With evGW0@r2SCAN, we obtain for ordered GaTe0.5S0.5 (R3m, No. 160) (ε = -3% along [1-100], all other strain components zero) a computed energy gap of 1.66 eV.
Calculations on La9Ni2Sn3 (P-3m1) with SG4 yield a computed energy gap of 0.00 eV.